Relaxed structures from a DFT study of Fe on Al's site at the As core of the 90° Shockley partial in AlAs (F-43m)

They can include metastable forms and reference structures, such as a clean host or a free molecule. Learned potentials proposed many of the starting structures, and made any amorphous part.

The defect in the dipole's cell (Al287As288Fe, charge +1, net moment 4 μB), relaxed in r2SCAN:
576
Lattice="19.6482 -19.728 0.0167 22.0094 19.728 -0.0284 0 0 16.0645" pbc="T T T"
Al 22.732 -16.022 0.017
As 22.633 -13.562 0.01
Al 18.008 -12.738 0.009
As 10.99 -10.269 0.019
As 17.98 -10.272 0.005
Al 20.301 -9.454 0.004
As 20.34 -6.99 0.001
As 27.229 -6.997 0.002
Al 22.659 -6.161 0
Al 29.54 -6.204 0.023
Al 8.617 -6.131 0.015
As 36.273 -3.79 -0.005
As 8.533 -3.663 0.018
As 29.606 -3.748 0.023
Al 3.817 -2.867 0.013
Al 1.108 0.417 0.018
As 35.481 2.838 0.009
As 21.195 2.875 -0.008
Al 23.535 3.711 -0.006
Al 16.681 3.755 -0.004
As 30.654 6.118 0.029
As 16.742 6.194 0.004
As 23.639 6.171 -0.002
Al 19.049 7.001 -0.001
Al 25.975 6.981 0.007
Al 32.991 6.967 0.003
As 12.156 9.437 -0.008
As 26.004 9.449 0
As 19.065 9.451 0.005
Al 14.458 10.236 0.029
Al 21.369 10.282 -0.004
Al 28.332 10.274 0.011
As 21.325 12.741 -0.008
As 28.306 12.746 -0.006
Al 16.718 13.494 -0.002
Al 23.633 13.564 -0.011
As 23.518 16.024 -0.023
Al 18.88 16.833 -0.022
As 3.453 -0.419 0.081
Al 7.989 0.431 0.063
Al 30.666 3.629 0.115
As 14.427 12.677 0.078
Al 31.915 -2.962 0.235
Al 14.072 0.638 0.161
As 32.417 -0.556 0.778
Al 11.52 0.647 1.529
As 34.755 -0.608 1.735
As 12.252 -3.604 1.869
As 28.903 -0.523 1.943
Al 24.38 0.421 1.936
As 10.962 2.983 1.936
As 16.982 -16.846 2.013
Al 19.291 -16.018 2.02
As 19.176 -13.561 2.016
As 26.065 -13.52 1.995
Al 14.488 -12.757 2.018
Al 21.483 -12.739 2.016
As 14.483 -10.275 2.012
As 21.45 -10.28 2.011
As 28.336 -10.265 1.998
Al 16.817 -9.453 2.015
Al 30.65 -9.505 2.011
Al 9.827 -9.416 2.033
Al 23.754 -9.45 2.011
As 30.64 -7.078 2.019
As 16.859 -6.981 2.016
As 23.782 -6.996 2.007
As 9.838 -6.918 2.022
Al 19.198 -6.167 2.011
Al 26.091 -6.188 2.006
Al 12.188 -6.095 1.956
As 5.04 -3.671 2.027
As 19.33 -3.702 2.012
As 26.179 -3.737 1.999
Al 35.13 -3.03 2.015
Al 14.679 -2.855 1.976
Al 21.673 -2.863 2.001
Al 28.48 -2.93 2.015
As 15.19 -0.427 2.044
As 22.017 -0.413 1.981
Al 17.509 0.424 2.001
Al 39.324 0.429 1.973
As 4.232 2.869 2.003
As 17.756 2.874 2.002
As 24.7 2.873 1.99
Al 34.191 3.612 2.016
Al 20.074 3.709 2.002
Al 27.081 3.663 2.003
Al 6.483 3.765 1.972
Al 13.237 3.828 1.999
As 27.147 6.139 2.008
As 34.169 6.106 1.999
As 13.295 6.25 2.006
As 20.177 6.165 2.006
Al 29.496 6.949 2.047
Al 8.705 7.03 1.959
Al 15.608 7.003 2.014
Al 22.493 6.999 2.006
As 15.613 9.44 2.031
As 29.515 9.44 2.02
As 22.524 9.461 2.006
Al 17.911 10.262 2.014
Al 24.844 10.286 2.006
As 17.868 12.712 2.015
As 24.815 12.752 2
Al 20.158 13.552 2.001
Al 27.135 13.589 2.004
As 20.04 16.009 1.987
Al 22.327 16.849 1.984
As 22.004 19.304 1.992
Al 32.926 -6.276 2.124
Al 7.361 -2.798 2.058
Al 4.659 0.427 2.058
As 31.829 2.789 2.12
As 7.058 -0.343 2.182
As 32.87 -3.846 2.272
Fe 31.077 0.468 2.569
As 11.818 -0.421 3.735
Al 11.178 -2.809 3.933
As 38.112 -0.421 3.921
Al 27.748 0.377 3.884
Al 35.717 0.412 3.863
As 20.45 -16.855 4.026
Al 22.746 -16.024 4.032
As 15.681 -13.57 4.021
As 22.632 -13.569 4.024
Al 18.005 -12.746 4.023
Al 24.924 -12.736 4.019
As 10.992 -10.281 4.034
As 17.981 -10.281 4.019
As 24.884 -10.289 4.017
Al 20.302 -9.459 4.019
Al 27.185 -9.485 4.01
Al 13.317 -9.418 4.014
As 27.183 -7.051 4.016
As 20.342 -6.997 4.015
As 13.34 -6.924 3.994
Al 29.498 -6.322 4.027
Al 22.659 -6.164 4.013
Al 15.697 -6.138 4.019
Al 8.681 -6.031 4.034
As 29.477 -3.912 4.013
As 36.279 -3.766 4.041
As 15.799 -3.661 4.023
As 22.783 -3.705 4.008
As 8.709 -3.507 4.039
Al 3.8 -2.874 4.026
Al 18.186 -2.866 4.014
Al 25.105 -2.876 4.003
As 3.479 -0.418 4.033
As 18.542 -0.416 4.045
As 25.413 -0.425 3.972
Al 1.142 0.421 4.006
Al 14.088 0.43 4.042
Al 20.905 0.422 4.008
As 28.237 2.816 4.023
As 14.33 2.884 3.974
As 21.201 2.874 4.007
As 35.455 2.86 3.999
As 7.559 3.012 4.006
Al 16.634 3.708 4.006
Al 23.544 3.705 3.998
Al 37.792 3.693 3.986
Al 9.838 3.82 3.977
As 16.725 6.158 4.018
As 23.649 6.17 4.008
As 9.854 6.252 3.962
Al 12.151 7.039 4.009
Al 19.033 6.982 4.013
Al 25.985 6.991 4.01
Al 32.992 6.951 4.012
As 19.057 9.435 4.017
As 12.15 9.467 4.017
As 26.024 9.466 4.011
Al 14.465 10.224 4.044
Al 21.361 10.273 4.013
Al 28.355 10.308 4.019
As 21.319 12.732 4.008
As 28.36 12.8 4.007
Al 16.719 13.51 4.029
Al 23.626 13.558 4.005
As 23.506 16.018 3.993
Al 18.876 16.856 3.983
Al 30.661 3.594 4.109
As 30.654 6.094 4.076
As 14.445 12.655 4.086
Al 31.676 -2.995 4.276
Al 8.041 0.618 4.284
As 31.15 -0.598 4.801
Al 10.366 0.642 5.38
As 28.856 -0.621 5.822
As 34.8 -0.479 5.92
Al 39.303 0.418 5.933
As 10.976 2.961 5.94
As 16.964 -16.855 6.024
Al 19.281 -16.029 6.032
As 19.168 -13.569 6.033
As 26.064 -13.519 6.042
Al 14.512 -12.735 6.029
Al 21.478 -12.746 6.033
As 14.492 -10.261 6.018
As 21.443 -10.287 6.029
As 28.338 -10.266 6.02
Al 23.748 -9.458 6.023
Al 30.647 -9.489 6.045
Al 9.828 -9.42 6.041
Al 16.825 -9.449 6.024
As 16.866 -6.982 6.016
As 23.771 -7.006 6.024
As 9.84 -6.922 6.038
Al 19.202 -6.168 6.021
Al 26.08 -6.21 6.025
Al 12.186 -6.091 6.02
As 26.147 -3.764 6.024
As 5.014 -3.704 6.026
As 19.334 -3.706 6.014
As 12.247 -3.595 6.021
Al 28.456 -3.03 6.013
Al 21.676 -2.867 6.016
Al 35.118 -2.939 6.032
Al 7.324 -2.824 6.034
As 22.017 -0.418 6.013
Al 24.352 0.433 5.991
As 4.224 2.874 6.033
As 17.739 2.868 6.017
As 24.683 2.882 6.012
Al 20.067 3.7 6.014
Al 27.051 3.686 6.002
Al 34.274 3.682 6.044
Al 6.484 3.765 6.038
Al 13.249 3.767 5.966
As 13.291 6.204 6.001
As 20.172 6.159 6.02
As 27.136 6.155 6.023
As 34.197 6.152 6.021
Al 8.709 7.025 5.985
Al 15.598 6.991 6.026
Al 22.491 6.989 6.015
As 15.61 9.431 6.05
As 22.52 9.451 6.019
As 29.51 9.454 6.033
Al 17.912 10.247 6.025
Al 24.84 10.273 6.018
As 17.877 12.694 6.025
As 24.805 12.737 6.011
Al 20.16 13.556 6.013
Al 27.123 13.565 6.01
As 20.04 16.018 5.994
Al 22.329 16.856 5.999
As 22.016 19.315 5.976
As 30.641 -7.058 6.053
Al 32.942 -6.286 6.108
Al 14.657 -2.836 6.055
As 6.8 -0.414 6.14
As 15.006 -0.378 6.147
Al 4.507 0.417 6.085
Al 17.402 0.424 6.057
Al 29.481 6.969 6.055
As 32.9 -3.853 6.187
As 31.948 2.822 6.168
Al 32.566 0.426 6.482
As 10.351 -0.393 7.7
Al 10.86 -2.819 7.947
Al 27.921 0.407 7.915
Al 35.958 0.392 7.879
Al 9.871 3.798 7.946
As 20.439 -16.856 8.043
Al 22.732 -16.021 8.05
As 15.682 -13.564 8.041
As 22.633 -13.562 8.042
Al 18.006 -12.74 8.042
Al 24.917 -12.695 8.035
As 17.978 -10.274 8.038
As 24.897 -10.248 8.033
Al 20.3 -9.455 8.037
Al 13.322 -9.447 8.031
Al 27.205 -9.445 8.027
As 13.365 -6.967 8.008
As 20.338 -6.991 8.034
As 27.228 -6.996 8.034
Al 15.715 -6.166 8.029
Al 22.658 -6.161 8.033
Al 8.616 -6.132 8.048
As 36.276 -3.793 8.021
As 8.533 -3.663 8.05
As 15.847 -3.701 8.024
As 22.784 -3.698 8.029
Al 3.816 -2.868 8.045
Al 18.211 -2.881 8.027
Al 25.11 -2.863 8.024
As 18.568 -0.433 8.019
As 25.53 -0.417 7.959
As 38.27 -0.434 7.976
Al 1.108 0.416 8.048
Al 20.898 0.424 8.01
As 35.478 2.828 8.039
As 7.635 2.889 8.021
As 21.196 2.874 8.023
As 28.239 2.85 8.005
As 14.356 3.033 8.017
Al 23.536 3.711 8.019
Al 37.801 3.7 8.018
Al 16.682 3.755 8.027
As 9.856 6.229 7.987
As 16.742 6.194 8.035
As 23.638 6.17 8.028
Al 12.159 7.005 8.011
Al 19.049 7.001 8.03
Al 25.974 6.981 8.032
Al 32.988 6.956 8.031
As 12.157 9.435 8.023
As 26.004 9.448 8.031
As 19.064 9.451 8.036
Al 21.369 10.281 8.027
Al 28.332 10.273 8.041
As 21.325 12.741 8.023
As 28.306 12.745 8.026
Al 16.721 13.49 8.028
Al 23.633 13.564 8.02
As 23.517 16.024 8.008
Al 18.883 16.83 8.008
As 10.988 -10.278 8.053
Al 29.539 -6.208 8.056
As 29.604 -3.748 8.053
As 3.454 -0.419 8.112
Al 7.988 0.431 8.095
Al 30.638 3.62 8.119
As 30.65 6.107 8.066
Al 14.46 10.231 8.06
As 14.43 12.671 8.105
Al 14.072 0.638 8.193
Al 31.923 -3.014 8.257
As 32.481 -0.611 8.783
Al 11.522 0.646 9.56
As 34.783 -0.617 9.784
As 12.251 -3.605 9.901
As 16.984 -16.847 10.045
As 19.176 -13.56 10.049
As 26.065 -13.52 10.027
Al 21.484 -12.737 10.049
As 14.475 -10.289 10.045
As 21.452 -10.278 10.043
As 28.336 -10.266 10.03
Al 16.811 -9.46 10.047
Al 30.651 -9.511 10.043
Al 23.757 -9.446 10.044
As 30.643 -7.084 10.049
As 16.856 -6.987 10.049
As 23.788 -6.99 10.04
Al 19.194 -6.17 10.043
Al 26.098 -6.179 10.038
Al 12.187 -6.097 9.988
As 19.327 -3.704 10.045
As 26.193 -3.72 10.032
Al 14.678 -2.856 10.008
Al 21.67 -2.864 10.034
As 28.839 -0.474 9.979
As 22.007 -0.413 10.017
Al 17.509 0.424 10.032
Al 24.362 0.428 9.97
Al 39.329 0.429 10.003
As 4.232 2.869 10.035
As 17.756 2.874 10.034
As 24.691 2.876 10.024
As 10.963 2.983 9.969
Al 34.196 3.574 10.049
Al 20.075 3.709 10.033
Al 27.066 3.674 10.034
Al 6.484 3.765 10.005
Al 13.237 3.827 10.031
As 27.141 6.145 10.04
As 34.148 6.074 10.033
As 13.296 6.249 10.038
As 20.177 6.165 10.038
Al 8.705 7.029 9.992
Al 15.609 7.002 10.046
Al 22.493 6.999 10.037
As 22.523 9.461 10.037
Al 17.912 10.26 10.046
Al 24.844 10.284 10.038
As 17.869 12.711 10.047
As 24.814 12.751 10.031
Al 20.16 13.55 10.033
Al 27.134 13.589 10.035
As 20.041 16.007 10.018
Al 22.329 16.848 10.016
As 22.007 19.304 10.023
Al 19.294 -16.018 10.052
Al 14.477 -12.775 10.051
Al 9.826 -9.418 10.064
As 9.837 -6.92 10.054
As 5.039 -3.672 10.059
Al 35.149 -3.048 10.05
Al 28.504 -2.931 10.051
Al 7.361 -2.798 10.09
As 15.19 -0.427 10.075
Al 4.659 0.426 10.09
Al 29.489 6.951 10.078
As 15.614 9.439 10.063
As 29.513 9.44 10.051
Al 32.935 -6.299 10.156
As 7.057 -0.343 10.214
As 31.762 2.778 10.182
As 32.889 -3.868 10.298
Al 31.075 0.406 10.512
As 11.818 -0.421 11.767
Al 27.704 0.41 11.941
Al 35.742 0.413 11.918
As 24.885 -10.287 12.049
Al 27.185 -9.485 12.042
Al 13.315 -9.422 12.046
As 20.343 -6.997 12.047
As 27.184 -7.05 12.047
As 13.339 -6.927 12.026
Al 22.66 -6.163 12.046
As 29.489 -3.917 12.043
As 22.784 -3.704 12.04
Al 18.184 -2.866 12.047
Al 25.106 -2.877 12.038
Al 11.178 -2.809 11.964
As 25.393 -0.422 12.009
As 38.126 -0.424 11.953
Al 1.144 0.421 12.038
Al 20.899 0.424 12.044
As 14.331 2.884 12.007
As 21.199 2.875 12.04
As 35.456 2.856 12.037
As 7.559 3.012 12.039
Al 16.635 3.708 12.038
Al 23.541 3.709 12.036
Al 37.797 3.694 12.018
Al 9.838 3.82 12.009
As 23.647 6.173 12.042
As 9.855 6.251 11.995
Al 32.99 6.948 12.049
Al 12.152 7.037 12.041
Al 19.034 6.982 12.046
Al 25.983 6.992 12.048
As 19.057 9.435 12.049
As 12.151 9.465 12.05
As 26.023 9.467 12.044
Al 21.361 10.272 12.046
As 21.32 12.731 12.041
As 28.359 12.801 12.038
Al 23.626 13.557 12.037
As 23.506 16.017 12.026
Al 18.881 16.851 12.018
As 20.452 -16.854 12.058
Al 22.747 -16.024 12.064
As 15.68 -13.571 12.054
As 22.633 -13.569 12.056
Al 18.004 -12.746 12.054
Al 24.925 -12.736 12.051
As 10.99 -10.284 12.065
As 17.981 -10.282 12.051
Al 20.302 -9.459 12.051
Al 29.501 -6.332 12.057
Al 15.696 -6.139 12.051
Al 8.681 -6.03 12.065
As 36.284 -3.771 12.082
As 15.797 -3.662 12.055
As 8.708 -3.507 12.071
Al 3.8 -2.874 12.058
As 3.48 -0.418 12.065
As 18.538 -0.416 12.079
Al 14.089 0.43 12.074
As 28.214 2.835 12.066
As 30.647 6.104 12.11
As 16.725 6.158 12.051
Al 14.467 10.22 12.08
Al 28.353 10.311 12.051
As 14.448 12.651 12.125
Al 16.723 13.504 12.064
Al 30.63 3.617 12.186
Al 31.701 -3.039 12.304
Al 8.041 0.617 12.316
As 31.185 -0.622 12.837
Al 10.366 0.642 13.412
As 28.875 -0.619 13.823
As 16.866 -6.981 14.048
As 19.334 -3.705 14.045
Al 28.47 -3.039 14.046
Al 21.676 -2.867 14.049
As 34.808 -0.479 13.954
As 22.012 -0.417 14.047
Al 24.346 0.437 14.037
Al 39.308 0.419 13.971
As 10.976 2.96 13.972
Al 20.066 3.701 14.048
Al 13.249 3.767 13.998
As 13.291 6.204 14.034
Al 8.709 7.025 14.017
As 24.805 12.737 14.044
Al 20.161 13.556 14.047
Al 27.123 13.566 14.043
As 20.041 16.017 14.031
Al 22.33 16.855 14.032
As 22.019 19.315 14.009
As 16.966 -16.854 14.055
Al 19.282 -16.028 14.063
As 19.169 -13.568 14.064
As 26.064 -13.519 14.074
Al 14.513 -12.734 14.063
Al 21.479 -12.745 14.064
As 14.493 -10.26 14.051
As 21.444 -10.286 14.061
As 28.338 -10.266 14.052
Al 23.749 -9.456 14.055
Al 30.648 -9.49 14.077
Al 9.828 -9.417 14.073
Al 16.825 -9.448 14.057
As 30.642 -7.059 14.086
As 23.774 -7.004 14.056
As 9.84 -6.92 14.069
Al 32.941 -6.283 14.145
Al 19.203 -6.167 14.053
Al 26.084 -6.209 14.058
Al 12.187 -6.09 14.052
As 26.156 -3.76 14.054
As 5.014 -3.703 14.059
As 12.247 -3.594 14.053
Al 35.119 -2.939 14.07
Al 7.325 -2.823 14.066
Al 14.657 -2.836 14.087
Al 4.506 0.417 14.118
Al 17.4 0.425 14.091
As 4.224 2.874 14.066
As 17.739 2.868 14.05
As 24.679 2.884 14.05
Al 27.046 3.689 14.064
Al 34.274 3.686 14.083
Al 6.484 3.765 14.071
As 20.172 6.159 14.053
As 27.135 6.158 14.061
As 34.198 6.155 14.056
Al 15.598 6.99 14.059
Al 22.491 6.99 14.051
Al 29.478 6.979 14.095
As 15.61 9.43 14.086
As 22.52 9.452 14.052
As 29.509 9.461 14.064
Al 17.912 10.247 14.059
Al 24.84 10.273 14.052
As 17.878 12.694 14.061
As 32.901 -3.849 14.238
As 6.8 -0.413 14.173
As 15.005 -0.378 14.18
As 31.947 2.824 14.2
Al 32.589 0.434 14.548
As 10.352 -0.392 15.732
Al 35.956 0.398 15.922
As 13.367 -6.963 16.04
Al 10.86 -2.818 15.979
As 25.55 -0.42 15.982
As 38.269 -0.432 16.008
Al 20.898 0.424 16.046
Al 27.958 0.393 15.992
As 28.262 2.843 16.043
As 14.355 3.033 16.049
Al 37.8 3.704 16.048
Al 9.871 3.798 15.978
As 9.855 6.23 16.02
Al 12.159 7.006 16.044
As 20.438 -16.856 16.076
As 15.686 -13.559 16.074
Al 24.917 -12.695 16.067
As 24.897 -10.249 16.065
Al 13.325 -9.441 16.063
Al 27.205 -9.445 16.059
Al 15.717 -6.164 16.061
As 15.848 -3.699 16.056
As 22.786 -3.698 16.059
Al 18.212 -2.88 16.06
Al 25.113 -2.863 16.057
As 18.568 -0.432 16.052
As 7.635 2.889 16.053
